Cu(hfac)2 adsorbed on Al-terminated θ-CuAl2(001) precovered with 10.9 H per nm², 1.83 nm² cell, hfac: hexafluoroacetylacetonate; rev-vdW-DF2 (remark: the surface itself rearranges; the layer rearranges into a higher form than its reference, and a lower one may exist; it may split as it lands); r_max(O–C), adsorbate-internal bonds: 1.50 Å; longest intra-adsorbate C-C bond length: 1.52 Å; r_max(C–F), adsorbate-internal bonds: 1.42 Å